Q: What does scalar-relativistic LDA give for an isolated pair of neutral Mn and Re atoms (lowest electronic state found, relative to the separate atoms) (remark: not checked against measurements)?
A: The interatomic potential at 0.7 Å is 679.9 eV, the interatomic potential at 0.8 Å is 376.2 eV and the interatomic potential at 0.9 Å is 213.3 eV.

Task: estimate the r2SCAN result for a Zn atom (bonded to 5 O; 3.11 Å from the defect) at interstitial H (charge -1; as H on metal; nearest metals In at 1.9 Å, In at 2.0 Å, Ga at 2.7 Å, Ga at 2.8 Å and Zn at 3.0 Å) in amorphous InGaZnO₄ generated with a cooling rate of 3 K/ps (remark: such values missed their lab check; a learned potential made the glass; usually not the lowest form at this charge; the sign means little, as η is near 1).
Answer: nuclear quadrupole coupling constant C_Q of ⁶⁷Zn 19.0 MHz and asymmetry parameter η of the electric field gradient tensor 1

Q: What does rev-vdW-DF2 give for the band of the twist of NH2 bonded to two Si (mixed with the Mo-N stretch of N bonded to Mo and Si; Si-N stretch of N bonded to Mo and Si; the lower in wavenumber of 2 such; one mode per cell) at the reacting site after the step N-H* + MoF6 → N-MoF5* + HF on β-Si₃N₄(0001) surface terminated with 6.0 NH₂ and 6.0 NH per nm² (1.5 nm² cell) (remark: such values missed their lab check in r2SCAN+rVV10; the product may have lower forms)?
A: The band position (harmonic approximation) is 1068 cm-1.

Task: estimate the a collision-limit estimate on ωB97M-V//PBE0-D3(BJ) with Lindemann falloff result for the gas-phase reaction MoOBr4 → MoOBr3 + Br (remark: not checked against measurements; unsure, as CCSD(T) disagrees).
Answer: upper bound on the rate constant as log10(k/s⁻¹), 300 °C, 100 Pa N₂ 4.3

Q: What does rev-vdW-DF2 give for cyclo[CH(O)CHCHCHCHCH] adsorbed on Ru(0001) (remark: this method missed its lab check)?
A: The formation energy w.r.t. H₂O(g) + CH₄(g) + H₂(g) is 4.63 eV.

Q: What does DD-RSH-CAM give for a Cl interstitial defect in h-boron nitride (remark: a lower state may be missing; this method missed its lab check)?
A: The maximum stable charge state, q_max is 1 e and the lowest thermodynamically stable charge state is -1 e.

Q: What does rev-vdW-DF2 on r2SCAN+rVV10 geometries give for the reaction Si-C + H2O → Si-OH + H-C of one molecule with one Si-C bond in hydrogenated amorphous silicon carbonitride (a-SiCN:H, 21 at.% H, Si₄₆N₃₂C₂₆H₂₈ cell) (at one 1.92 Å bond picked as typical, with the attacked Si bonded to 1 H, 1 N and 2 C, and the leaving C to 4 Si at angles of 97°, 111° and 119° to the bond) (remark: barely checked against measurements; the glass is a bond-switching model; this glass's gap and easiest reactions may be those of defects; probably about 0.2 eV too low, to judge by coupled cluster on molecules)?
A: The reaction barrier measured from the free molecule and the empty glass is 1.14 eV and the E_act with respect to the molecule's most favorable state next to the bond is 1.64 eV.

Q: What does B3LYP-D4/C-PCM give for the third transition state in the aqueous cleavage of the Ge-O bond of Ge(OH)3-OSiH3 (a cluster model of SiGe's oxide) by water (3 further explicit waters, in pure water, associative path; at this point: H transfer)?
A: The d(Ge–O) for the bond to the leaving group is 1.991 Å and the magnitude of the imaginary wavenumber is 528 cm-1.

Q: What does r2SCAN+rVV10 give for the reaction SiH4(g) → SiH3* + H* (dissociative adsorption; SiH3 goes to the C atom and H to the Si atom) at the two atoms of one dimer (bare Si and bare C) on bare Si(001)-2×1 surface (2.36 nm² cell)?
A: The TS distance between the Si and C atoms that become bonded is 2.66 Å, the TS distance between the H and Si atoms that become bonded is 1.69 Å, the transition-state interatomic distance of the Si–H bond broken in the reaction is 1.60 Å and the lower bound on the imaginary frequency of the transition state is 146 cm-1.

Q: What does r2SCAN-D4//ωB97X-D3(BJ) give for the gas-phase dissociative ionization e⁻ + InMe2(NEt2) → InMe2 + NEt2⁺ (rearranged) + 2 e⁻ (remark: not checked against measurements)?
A: The 0 K thermochemical threshold energy is 7.64 eV.

Task: estimate the harmonic transition-state theory on r2SCAN+rVV10//rev-vdW-DF2 result for Al(C₂H₅)₃_ads → Al(C₂H₅)₂_ads + C₂H₅_ads on CuAl₂(001) (θ phase, Al termination, 21.9 preadsorbed Cu/nm²) (1.46 nm² cell) (remark: the same calculation in rev-vdW-DF2 missed its lab check on clean surfaces' barriers; the surface itself rearranges; the layer rearranges into a lower form than its reference; an adsorbed state may be short-lived; the layer has a lower arrangement that the search missed; counts from the reactant's rearranged layer; the layer is metastable; may be too fast, as any rise to the separated fragments isn't counted).
Answer: log10 of the forward rate coefficient in s⁻¹ at 200 °C 8.8, log10 of the forward rate coefficient in s⁻¹ at 300 °C 9.6 and log10 of the forward rate coefficient in s⁻¹ at 400 °C 10.2

Task: estimate the r2SCAN+rVV10//rev-vdW-DF2 result for Cl-covered Mo₅Si₃(110) surface with Si termination (atomic Cl adlayer) (1.01 nm² cell) (remark: not checked against measurements; the surface itself rearranges; at best metastable in rev-vdW-DF2).
Answer: mean formation energy per adsorbate at 10.9 per nm², against Cl₂(g) -1.73 eV

Q: What does LAK on r2SCAN geometries give for a Zn atom (bonded to 5 O; 3.94 Å from the defect) at an O vacancy (charge 0; the missing O was bonded to 2 Ga and 1 Zn; nearest metals Zn at 1.6 Å, Ga at 1.6 Å, Ga at 2.7 Å, Zn at 3.7 Å and Ga at 3.7 Å) in a-GaZnO (Ga:Zn = 1:1) (remark: such values missed their lab check; a learned potential made the glass)?
A: The nuclear quadrupole coupling constant C_Q of ⁶⁷Zn is -26.6 MHz.

Q: What does PBEsol on HSE06 geometries give for the complex formed by a C interstitial defect and a substitutional Zn impurity in silicon-I (charge -1, spin 1/2, about C2v symmetry, nucleus: Si with 1 C at 1.80 Å and 3 Si at 2.33 to 2.46 Å, 1.8 Å from the atom with the most spin, mean of 2 alike) (remark: a lower, rearranged state exists; the isotropic part lacks core polarization)?
A: The isotropic part of the ²⁹Si hyperfine tensor is 17.1 MHz and the axial component b of the ²⁹Si hyperfine tensor (A∥ = a + 2b) is -0.15 MHz.

Q: What does dielectric-dependent range-separated hybrid r2SCAN give for S at the Pd site of monolayer PdS₂ in the pentagonal phase (free-standing) (remark: such values missed their lab check)?
A: The (+/0) donor level above the valence band is 0.29 eV, the (+/0) donor level below the conduction band is 2.47 eV and the ε(+1/0) vs. vacuum is -6.24 eV.

Q: What does PBEsol on r2SCAN geometries give for dissolved Ge in NiSi (Pnma) (rich limits set by the pure elements or spontaneous vacancies, ignoring other compounds) (remark: not checked against measurements)?
A: The Ni-rich equilibrium activation enthalpy of interstitial diffusion, with its most stable site as the zero of energy is 5.43 eV and the Si-rich equilibrium activation enthalpy of interstitial diffusion, with its most stable site as the zero of energy is 4.25 eV.

Task: estimate the r2SCAN result for a vacancy of In in bixbyite In2O3 (Ia-3) (on the In site with 6 O neighbours at a mean 2.19 Å, net spin 3 μB at charge +2 and 2 μB at charge +1) (remark: the same atoms are lower as another defect; the spin is unsure; one charge would lose its carrier to a band; the host also self-traps holes; from an extrapolated curve; such barriers missed their lab check, and real ones can be far lower).
Answer: Marcus barrier for hole capture in charge state +1 0.18 eV

Task: estimate the CCSD(T)//ωB97X-D3(BJ) result for the gas-phase dissociative electron attachment e⁻ + IrMe2 → IrMe + CH3⁻ (remark: not checked against measurements).
Answer: 0 K thermochemical threshold energy 2.55 eV

Task: estimate the LAK on r2SCAN geometries result for a Zn atom (bonded to 4 O at 1.93 to 2.02 Å) (the lower in coupling of 2 such) in a-InZnO (In:Zn = 1:3) (defect-free, quenched sample 1) (remark: such values missed their lab check; a learned potential made the glass).
Answer: nuclear quadrupole coupling constant C_Q of ⁶⁷Zn -10.6 MHz

Q: What does ωB97M-V/C-PCM//B3LYP-D4 with no outer waters and a literature proton hydration energy give for [PtCl₃(OH)₃]2- + Cl- + H+ = [PtCl₄(OH)₂]2- + H₂O (aqueous) (remark: not checked against measurements, and ωB97M-V/SMD's mean absolute error on binding constants is 8.1 log units)?
A: The logarithmic equilibrium constant log K at 25 °C is 9.4.

Q: What does harmonic transition-state theory on RPBE//rev-vdW-DF2 give for the reaction Ti(N(CH3)2)2(NH3)Cl* → Ti(N(CH3)2)2(NH2)Cl* + H* on N/Ti-terminated TiN(100)?
A: The log10 of the forward rate coefficient in s⁻¹ at 200 °C is 2.6, the log10 of the forward rate coefficient in s⁻¹ at 300 °C is 4.1, the log10 of the forward rate coefficient in s⁻¹ at 400 °C is 5.2 and the log10 of the reverse reaction rate per site in s⁻¹ at unit coverages and 300 °C is 1.1.

Q: What does r2SCAN give for Co dissolved in cubic tungsten (W) (Pm3̄n) (remark: this method missed its lab check on differences between solutes)?
A: The activation energy for vacancy-mediated diffusion at equilibrium, referenced to the most stable site is 6.65 eV.

Q: What does HSE06 give for a vacancy on the O sublattice in orthorhombic hafnium oxide (HfO₂) (Pca2₁) (on the O site with 4 Hf neighbours at a mean 2.18 Å, net spin 0 μB at charge 0 and 1 μB at charge -1) (remark: such barriers missed their lab check, and real ones can be far lower)?
A: The electron capture barrier E_b (classical, CCD, initial charge state q = 0) is 0.00 eV and the Marcus electron-capture barrier, q = 0 is 0.00 eV.

Q: What does optB88-vdW//r2SCAN+rVV10 give for MoCl5 adsorbed on a full inhibitor layer of ethanol (bound by EtOH + OH* → C2H5O* + H2O; 5.4 per nm²) on amorphous Al2O3 with 7.2 OH per nm² (1.11 nm² cell) (remark: not checked against measurements; one patch of a glass that a learned potential made; the slab has a lower form)?
A: The energy change on adsorption of the intact molecule (negative if bound) is -1.13 eV.